Calculated properties

* L12 NbRu3 in Pm-3m: DFT (PBE) average volume per atom 14.8 A^3/atom
* lithium orthoborate (Li3BO3) in P63/m: DFT (r2SCAN) O2 uptake by weight in the first reaction step 0.0 %, CO2 uptake by weight in the first reaction step 55.3 %
* Rh2MoO6 in P-31m: DFT (r2SCAN) magnetization M 0.00 μ_B/atom
* KMn3O6 in C2/m: DFT (r2SCAN) D_calc 4.22 g/cc, signed distance to the hull of all other phases (positive above) 1 meV per atom, E_coh 4.84 eV atom⁻¹
* SrReO2F2 in Pc: DFT (r2SCAN) D_calc 6.91 g/cc, signed distance to the hull of all other phases (positive above) 357 meV per atom, E_coh 5.38 eV atom⁻¹
* MgBe2Al2C3 in P-3m1: DFT (r2SCAN) calculated band gap 0.00 eV
* Tl2AgFeF6 in Fm-3m: DFT (r2SCAN) E_form -2.10 eV atom⁻¹
* Sr2MnTcO6 in P4/mmm: r2SCAN+U average volume per atom 11.8 A^3/atom
* RbCaBi in P4/nmm: DFT (r2SCAN) D_calc 4.30 g/cc, signed distance to the hull of all other phases (positive above) -105 meV per atom, E_coh 2.60 eV atom⁻¹
* B2CN2 in R3m: hybrid DFT (HSE06) calculated band gap 3.63 eV
* BiThTe2 in P-3m1: r2SCAN+rVV10 magnetization M 0.00 μ_B/atom
* HfF4 in Pnma: DFT (PBE) calculated smallest direct gap 6.01 eV
* manganese(III) fluoride (MnF3) in C2/m: PBE+U magnetization M 0.00 μ_B/atom
* CaNiAl2H in Pmn21, treated as non-magnetic: DFT (r2SCAN) average volume per atom 16.0 A^3/atom
* LuNiSi2 in Immm: DFT (r2SCAN) D_calc 7.80 g/cc, signed distance to the hull of all other phases (positive above) 53 meV per atom, E_coh 5.34 eV atom⁻¹, N(EF) 0.33 per eV per atom
* ordered Cs0.5K0.5FeS2 in C2: DFT (r2SCAN) D_calc 3.24 g/cc, signed distance to the hull of all other phases (positive above) 133 meV per atom, E_coh 3.77 eV atom⁻¹
* CePt3Al2 in P6/mmm: DFT (PBE) site magnetic moment (max.) 0.87 μB, volume magnetization μ0M 0.00 T, absolute value of the spin polarization at EF 0.0 %, energy of the lowest non-ferromagnetic order relative to the ferromagnetic state -7 meV per magnetic atom
* ZnMnO2 in Cm: r2SCAN+U average volume per atom 12.5 A^3/atom
* sodium tetrafluoroborate (NaBF4) in P-43m: hybrid DFT (HSE06) calculated smallest direct gap 10.32 eV
* KBaY(BO3)2 in R3m: hybrid DFT (HSE06) calculated smallest direct gap 5.79 eV
* Li2Ca4Si2O in I4/mmm: DFT (r2SCAN) E_form -1.08 eV atom⁻¹
* Er2Rh3SiH2 in Cm: DFT (r2SCAN) average volume per atom 13.6 A^3/atom
* gadolinium sesquisulfide (Gd2S3) in P-4m2: DFT (PBE) magnetization M 0.00 μ_B/atom
* Rb2AgSe2 in I4/mmm: r2SCAN+rVV10 E_form -0.86 eV atom⁻¹
* Mo2PtB2 in Immm: DFT (PBE) bulk modulus 286 GPa
* CuAl2-type Ta2Ni in I4/mcm: DFT (r2SCAN) E_form -0.25 eV atom⁻¹
* Ruddlesden–Popper K2SrTa2O7: r2SCAN+rVV10 E_form -3.06 eV atom⁻¹
* EuRe2Os2B4 in P-4: DFT (r2SCAN) G-modulus 106 GPa, elastic modulus (E) 280 GPa
* PdTeI in P42/mmc: rev-vdW-DF2 magnetization M 0.00 μ_B/atom
* GeAs4Te7 in C2/m: optB86b-vdW E_form 0.03 eV atom⁻¹
* CsYHgSe3 in Cmcm: DFT (PBE) calculated smallest direct gap 1.40 eV [experimental value: band gap = 2.54 eV (orthorhombic, single crystal, (001) face, measured on (001) crystal face)]
* Li12Si3B2 in R-3m: DFT (PBE) calculated band gap 0.00 eV